{"formula": "Ag₄Mg₈Y", "sg": "C2/m, #12", "xc": "DFT-r2SCAN", "electronic density of states near the Fermi level (within about 0.4 eV) [states/eV per atom]": 0.465}
{"formula": "AuGaTe₂", "sg": "P1, #1", "xc": "PBE0", "remark": "doubtful: the k-mesh, or the interpolation on it, may be too coarse", "calculated maximum gap around the Fermi energy [eV]": 1.185, "calculated ε(lowest unoccupied) − ε(highest occupied) [eV]": 1.185}
{"formula": "Ti2Pd3In", "sg": "P-3m1", "case": "Ni substituting for Pd (next to 1 In, 6 Pd and 7 Ti), 1 in 18", "xc": "DFT-r2SCAN", "a [Å]": 4.482, "lattice parameter c [Å]": 11.16, "doped-site bond distance d_avg, averaged over the 14 nearest neighbours [Å]": 2.893, "atomic volume change ΔΩ/Ω0 [%]": -0.698}
{"formula": "AuAg7", "sg": "Fm-3m", "case": "neutral Au vacancy, 32-atom cell, Au-rich", "xc": "DFT-r2SCAN", "formation energy E_f [eV]": 1.22}
{"formula": "MoPt₂S₄SeTe", "sg": "P1, #1", "xc": "r²SCAN+rVV10", "remark": "doubtful: the gap is so narrow that the bands may be inverted", "electron effective mass m* [m₀]": 0.29}
{"formula": "CaCo2SiGe", "sg": "I4mm", "xc": "r²SCAN+rVV10", "E_f [eV per atom]": -0.50}
{"formula": "Al₂BInP₄", "sg": "Pm, #6", "xc": "DFT (LDA)", "calculated maximum gap around the Fermi energy [eV]": 0.563, "calculated ε(lowest unoccupied) − ε(highest occupied) [eV]": 0.563}
{"formula": "MgZr₂", "case": "(10-11) film, approx. thickness 14 Å, In instead of the outermost Mg", "xc": "DFT-PBEsol", "work function [eV]": 3.95}